Calculations on hexagonal Mg3Rh (space group P6_3cm, #185) with r2SCAN yield a crystallographic density Dx of 3.96 g cm⁻³, an E_compound − E_competing phases of 4 meV/atom, an E_coh of 2.98 eV atom⁻¹ and a N(EF) of 0.41 per eV per atom.
With r2SCAN, we obtain for trigonal BaLaAl4H (space group P3m1, #156) a crystallographic density Dx of 3.79 g cm⁻³, an E_coh of 3.66 eV atom⁻¹ and a N(EF) of 0.327 per eV per atom.
Calculations on tetragonal LaMgPbSb (space group P4/nmm, #129) with r2SCAN yield a crystallographic density Dx of 7.09 g cm⁻³, an E_compound − E_competing phases of 88 meV/atom, an E_coh of 3.49 eV atom⁻¹ and a N(EF) of 0.36 per eV per atom.
With r2SCAN+rVV10, we obtain for orthorhombic LuCl3 (lutetium chloride) (space group Cmcm, #63) a crystallographic density Dx of 5.11 g cm⁻³ and an E_coh of 4.73 eV atom⁻¹. When LuCl3 (monoclinic, C2/m) is measured, the density is 3.98 g/cm³ (298 K, X-ray density).
With optB86b-vdW, we obtain for Y2AsI2 (space group R-3m) a crystallographic density Dx of 5.42 g cm⁻³, an E_compound − E_competing phases of -103 meV/atom and a N(EF) of 0.29 per eV per atom.
Calculations on rhombohedral MgPd2In2Sn (space group R3m, #160) with r2SCAN yield a crystallographic density Dx of 7.57 g cm⁻³, an E_compound − E_competing phases of 13 meV/atom, an E_coh of 3.50 eV atom⁻¹ and a N(EF) of 0.34 per eV per atom.
Calculations on hexagonal Pd6Ga2P (space group P-62m, #189) with BEEF-vdW yield a crystallographic density Dx of 9.78 g cm⁻³ and a N(EF) of 0.36 per eV per atom.
With PBEsol, we obtain for hexagonal LaZnGa (space group P6_3mc, #186) a crystallographic density Dx of 6.82 g cm⁻³ and a N(EF) of 0.11 per eV per atom.
With r2SCAN, we obtain for tetragonal BaCu4Se3 (space group P4/mmm, #123) a crystallographic density Dx of 6.71 g cm⁻³, an E_compound − E_competing phases of 67 meV/atom and an E_coh of 3.80 eV atom⁻¹.
Calculations on hexagonal HfTe2 (hafnium ditelluride) (space group P6_3mc, #186) with r2SCAN+D4 yield a crystallographic density Dx of 7.50 g cm⁻³, an E_compound − E_competing phases of 5 meV/atom and a N(EF) of 0.10 per eV per atom.
Calculations on tetragonal BaCu2S2 (space group I4/mmm, #139) with r2SCAN yield a crystallographic density Dx of 5.72 g cm⁻³, an E_compound − E_competing phases of 12 meV/atom and an E_coh of 4.25 eV atom⁻¹.
Calculations on Cs2Mg2W3O12 (space group P213) with r2SCAN yield a crystallographic density Dx of 5.41 g cm⁻³, an E_compound − E_competing phases of -2 meV/atom and an E_coh of 5.86 eV atom⁻¹.
Calculations on tetragonal TlSn2I5 (space group I4/mcm, #140) with r2SCAN+rVV10 yield a crystallographic density Dx of 6.06 g cm⁻³, an E_compound − E_competing phases of 4 meV/atom and an E_coh of 2.64 eV atom⁻¹. Experiment gives TlSn2I5 (I4/mcm) a density of 6.1 g/cm³.
Calculations on hexagonal ScPdAs (space group P6_3mc, #186) with r2SCAN+rVV10 yield a crystallographic density Dx of 7.15 g cm⁻³, an E_coh of 5.05 eV atom⁻¹ and a N(EF) of 0.04 per eV per atom.
Calculations on orthorhombic HfP2 (hafnium diphosphide) (space group Pnma, #62) with r2SCAN yield a crystallographic density Dx of 8.11 g cm⁻³, an E_coh of 5.39 eV atom⁻¹ and a N(EF) of 0.11 per eV per atom. Experimentally, HfP2 (Pnma) has a density of 8.165 g/cm³ (X-ray).
Calculations on Sr2BiGaO6 (space group P21/c) with r2SCAN yield a crystallographic density Dx of 7.00 g cm⁻³, an E_compound − E_competing phases of 16 meV/atom and an E_coh of 4.77 eV atom⁻¹.